Task: estimate the r2SCAN+rVV10 result for the (110) facet of Ni5Cu in #123 (film thickness 3.5 Å).
Answer: net magnetization 0.61 μB/atom

Q: What does HSE12 give for the (100) facet of H2MnOCl2 in #62 (film thickness 13.3 Å)?
A: The net magnetization is 0.83 μB/atom.

Q: What does HSE06 give for the (100) surface of Sr2FeReO6 in I4/m (8.3 Å film) (remark: doubtful)?
A: The net magnetization is 0.43 μB/atom.

Q: What does PBEsol give for the (10-10) facet of SmAgPb in #186 (film thickness 8.5 Å)?
A: The net magnetization is 1.97 μB/atom.